Simulation summary

| Formula | Symmetry | Case | Method | Remark | Result | observed |
|---|---|---|---|---|---|---|
| 2H-tantalum(IV) sulfide | - | 2D sheet, 2-layer-thick film | PBE+D3(BJ) | - | cleavage energy 0.6 J/m^2 | - |
| NbS2Br2 | P-1 | sheet, 2 layers | DFT (LDA) | - | valence band maximum below the vacuum level 5.7 eV | - |
| monoclinic Al₄AsSb₃ | #8 | neutral vacant Al site (VAl) (site 4 of 4), cell size N_atoms = 32 | DFT-PBEsol | - | calculated largest eigenvalue gap in the neighborhood of the Fermi level 0.476 eV; calculated gap between the highest occupied and lowest unoccupied levels 0.000 eV | - |
| triclinic TiSnSiO₆ | #1 | - | TPSS | - | effective mass of electrons 1.21 m₀ | - |
| wurtzite tin carbide | - | neutral Sn antisite on the C site (SnC), cell size N_atoms = 36 | DFT-PBE | - | mean outward NN displacement Δr around the defect 0.361 Å; largest displacement magnitude among host-lattice atoms 0.409 Å | - |
| orthorhombic perovskite BTO | - | substitutional Ga impurity at the Ti site (GaTi), 25% Ga doping | DFT-PBE | - | calculated largest eigenvalue gap in the neighborhood of the Fermi level 2.553 eV; calculated gap between the highest occupied and lowest unoccupied levels 0.000 eV | BaTiO3 (P4mm): band gap 3.3 eV (n-type) |
| monoclinic W₄Ge₃Si₅ | #8 | neutral interstitial H (Hᵢ), 36-atom supercell, referenced to the pure elements | DFT (r2SCAN) | doubtful: it includes the strain energy of another functional's geometry | defect formation energy 1.5 eV | - |
| monoclinic NaOH | P21/m | Ba substituting for Na, 12.5% Ba | PBEsol0 | doubtful | total spin magnetic moment of the cell 0.250 Bohr magnetons; maximum local spin moment 0.004 Bohr magnetons | - |
| orthorhombic Al₄PAs₂Sb | #25 | neutral vacant Sb site (VSb), cell size N_atoms = 32 | DFT-PBE | doubtful: the result may have an error that comes from the set-up or the analysis | maximum local spin moment 0.059 Bohr magnetons | - |
| trigonal HgZn₃S₄(11-20) | #156 | thickness t = 5.8 Å | PET-OMAD-S (machine-learned potential) | - | E_surf 0.4 J/m^2 | - |
| Zr2CoNiSi4 | Pm | - | DFT-PBEsol | - | E_f -0.6 eV per atom | - |
| 1T-HfS2 | P-3m1 | - | LDA (VWN) | - | calculated smallest direct gap 1.706 eV | - |